r2SCAN+rVV10 run on LaPt4Ag (No. 216) finished: density of states within about 0.4 eV of the Fermi level = 0.551 states/eV per atom
DFT-r2SCAN run on Pt (No. 225), substitutional Nb atom, dopant: Nb, 6.25% finished: density of states within about 0.4 eV of the Fermi level = 1.126 states/eV per atom
DFT-r2SCAN run on Mg2Fe3P (No. 166) (remark: not the ground state) finished: density of states within about 0.4 eV of the Fermi level = 0.642 states/eV per atom, spin polarisation near the Fermi level = -39.18 %, largest spin moment on one atom = 2.274 μB
SG4 run on ZrNiGe2 (P4/nmm), neutral Zr-on-Ni antisite, 32-atom cell finished: density of states within about 0.4 eV of the Fermi level = 0.541 states/eV per atom
DFT-r2SCAN run on ZrTiSi (No. 157), Ga dopant on a Si site (next to 6 Ti and 3 Zr), 1-in-9 replacement finished: density of states within about 0.4 eV of the Fermi level = 0.755 states/eV per atom
DFT-HSE06 run on Mg5AuZn2 (No. 69) finished: density of states within about 0.4 eV of the Fermi level = 0.270 states/eV per atom
HSE03 run on Ge3C2 (Imm2), neutral H interstitial, 30-atom cell finished: density of states within about 0.4 eV of the Fermi level = 0.064 states/eV per atom
TPSS run on Zr3Si2Ge (C2/c) finished: density of states within about 0.4 eV of the Fermi level = 0.356 states/eV per atom
DFT-HSE06 run on Y3PtZn2 (P-3m1), neutral H interstitial, 36-atom cell finished: density of states within about 0.4 eV of the Fermi level = 0.456 states/eV per atom
DFT-PBEsol run on WC-type RuB, Zn dopant on a Ru site, dopant: Zn, 5.56% finished: density of states within about 0.4 eV of the Fermi level = 0.315 states/eV per atom
optB88-vdW+SOC run on VPd3 (Pm-3m), Ce substituting for V, 1 in 8 finished: density of states within about 0.4 eV of the Fermi level = 1.143 states/eV per atom, net spin moment of the cell = 9.014 μB, largest spin moment on one atom = 1.467 μB, largest orbital moment on one atom, in size = 0.095 μB
r2SCAN+D3(BJ)-ATM run on Ag2In (No. 62), neutral In-on-Ag antisite defect (site 1 of 2), simulation box of 24 atoms finished: density of states within about 0.4 eV of the Fermi level = 0.289 states/eV per atom
DFT-r2SCAN run on UCoGa (P-62m) (remark: doubtful) finished: density of states within about 0.4 eV of the Fermi level = 0.923 states/eV per atom, spin polarisation near the Fermi level = 36.73 %, largest spin moment on one atom = 1.810 μB
DFT-HSE06 run on CaMg11Pd (No. 2), neutral missing Mg atom (next to 2 Ca, 9 Mg and 1 Pd), simulation box of 26 atoms finished: density of states within about 0.4 eV of the Fermi level = 0.425 states/eV per atom
DFT (LDA) run on Pd3NiSe6 (No. 146) (remark: doubtful) finished: density of states within about 0.4 eV of the Fermi level = 0.519 states/eV per atom
DFT-r2SCAN run on PdAuBi6 (R-3), neutral Au vacancy, 32-atom cell finished: density of states within about 0.4 eV of the Fermi level = 0.492 states/eV per atom